Computed values

Q: What does r2SCAN on HSE06 geometries give for Y in an interstitial position in silicon-I (charge +2, spin 1/2, about C3v symmetry, nucleus: Si with 4 Si at 2.34 to 2.36 Å, 4.58 Å from the atom with the most spin, mean of 3 alike)?
A: The net spin on the atom (in its Voronoi cell) is 0.006 electrons.